Calculated properties

Compound & Case & Theory & Remark & net growth per cycle (GPC) of Ru at 400 °C [atoms/nm²] \\
\hline
thermal ALD of Ru on Ru(0001) from Ru(CH2CHCHCH2)(PhEt), then (CH3)2NNH2 & doses: 10 Pa for 2 s then 100 Pa for 10 s, with 5 s purges, PhEt: ethylbenzene & a mean-field microkinetic model on RPBE//rev-vdW-DF2 (worse than guessing on published processes) & this model missed its lab check; the precursor already loosens a ligand as it lands; the model has no sink for the precursor's carbon, so any that stays limits growth; self-limited growth & 0.63 \\